CrPaO5 [Pbcm] was studied in r2SCAN meta-GGA (remark: the crystal is unstable), where its reaction energy for O2 evolution equals -0.05 eV per molecule.

Within r2SCAN meta-GGA, Ba4La2Cu4Ta2O17 [P4/mmm] (remark: the crystal is unstable) is found to have a reaction energy for O2 evolution of 0.84 eV per molecule.